Simulation summary

rev-vdW-DF2 run on the reaction Al(Me-amd)(CH3)* → Al(Me-amd)* + CH3* on Ru(10-15), Me-amd: N,N'-dimethylacetamidinate (remark: this method puts whole depositions too far uphill) finished: ΔrE for separately adsorbed species = -0.48 eV